Simulation summary

| formula | space group | method | ε∞ (r2SCAN) |
|---|---|---|---|
| Cu2AgPS4 | Pmn2_1 | r2SCAN | 7.81 |